Q: What does PBEsol give for Na₂Sb₂TeSe₃ in Pm, #6 (-1% biaxial strain in the (001) plane) (remark: doubtful)?
A: The average electronic part of the relative permittivity is 13.44 and the zero-frequency electronic refractive index (directional average) is 3.666.

Q: What does PBE give for zinc-blende GaN in F-43m (at 4 GPa)?
A: The average electronic part of the relative permittivity is 5.797.
In experiments on GaN (zinc blende, F-43m) at ambient pressure, the electronic permittivity is 5.35 (single crystal, 300 K).

Task: estimate the PBE result for NaSnP in P6₃mc, #186 (+3% biaxial strain in the (10-10) plane) (remark: doubtful).
Answer: average electronic part of the relative permittivity 10.62 and zero-frequency electronic refractive index (directional average) 3.259

Task: estimate the PBEsol result for Li₂HOCl in Pnma, #62.
Answer: average electronic part of the relative permittivity 2.309 and zero-frequency electronic refractive index (directional average) 1.520